{"formula": "CsCu3TiS4", "sg": "P21/m", "xc": "r2SCAN", "formation energy [eV per atom]": -1.00}